## K1 O2 Pr1 in R-3m
DD-r2SCANH results
remark: 4f levels left out
E_g^dir − E_g (DD-r2SCANH): 0.03 eV

## cubic Co3O4
r2SCAN+U results
calculated lowest direct bandgap: 2.47 eV

## raspite (PbWO4)
r2SCAN meta-GGA results
high-frequency dielectric constant ε_∞ (r2SCAN): 4.71
lab value: PbWO4 (I41/a): electronic permittivity = 4.3 (single crystal, in the basal plane, 293 K, infrared reflectivity oscillator fit)

## Ag3 Pd2 Sr1 in P6/mmm, (21-31) facet
r2SCAN meta-GGA results
electron work function: 3.78 eV

## YCoSi2 in Cmcm
r2SCAN meta-GGA results
energy cost of the most favourable interchange of two atoms of different species: 0.70 eV

## Cu1 Mn1 O4 V1 in Cmcm
r2SCAN+U+rVV10 results
ΔH_f: -1.91 eV per atom

## Lu1 Ni5 in P6/mmm, (10-10) facet
r2SCAN meta-GGA results
remark: on the LuNi side of (10−10), with the saddle 0.78 eV below the gas
DFT-r2SCAN reaction barrier for H2O dissociation starting from the free molecule and clean surface: 0.00 eV

## Pt9Ag17In in R3m, no spin
r2SCAN meta-GGA results
average volume per atom: 16.4 A^3/atom

## Sc2Mg2Zr in I4/mmm
r2SCAN meta-GGA results
remark: the magnetic order is undecided
largest local moment: 0.43 μ_B
J_s: 0.12 T
spin polarization ratio at the Fermi energy (absolute value): 29 %
energy of the lowest non-ferromagnetic order relative to the ferromagnetic state: 0.0 meV per magnetic atom

## Mg1 Pd6 Sb1 in Fm-3m, (100) facet, slab: large
RPBE results
C adsorption energy (RPBE): 1.65 eV

## Nb2 Pd1 Te6 in P-31m, (10-12) facet
r2SCAN+rVV10 results
remark: perhaps lowered by a distortion
surface formation energy: 0.30 J/m²

## Rb2AuSb in Cmcm
r2SCAN+rVV10 results
compression modulus: 19 GPa